| compound | space group | case | theory | ΔE relative to the Cc configuration [meV per atom] |
|---|---|---|---|---|
| AlGa$_{2}$Sb$_{3}$ | Cm, No. 8 | Imm2-ordered | r²SCAN | 0.052 |